DFT results

Within HSE06, the (110) surface of NiCo2Rb2S4 (Fmmm) (7.3 Å film) (remark: doubtful: it includes the strain energy of another functional's geometry) is found to have an E_surf of 0.70 J/m^2.
The (0001) surface of CaHfO3 (R-3) (10.1 Å film) was studied in r2SCAN+D3(BJ), where its E_surf equals 1.17 J/m^2.
Within PET-OMat-S (machine-learned potential), the (110) surface of ZnW2Ti3 (P4/mmm) (4.5 Å film) is found to have an E_surf of 2.00 J/m^2.
Within EAM (force field), the (10-11) surface of Pd4Cu3Al2 (P-3m1) (9.9 Å film) is found to have an E_surf of 1.67 J/m^2.